Simulation summary

HSE06-D3(BJ)//r2SCAN+rVV10 gives the reaction [C2H3O2]* + Ru(dmbd)(CO)3 → [C2H3O2]Ru(dmbd)(CO)2* + CO (Ru(dmbd)(CO)3 = tricarbonyl(2,3-dimethylbutadiene)ruthenium) at a full inhibitor layer of acetic acid (bound by AcOH + OH* → C2H3O2* + H2O; 3.4 per nm²) on a-SiO2 with a surface OH coverage of 4.1 per nm² (1.45 nm² of surface per supercell) (remark: not checked against measurements; an unconfirmed saddle; one patch of a glass that a learned potential made; the slab has a lower form) a transition-state energy (relative to the separated reactants) of 1.01 eV and an activation barrier (from the adsorbed state) of 1.79 eV.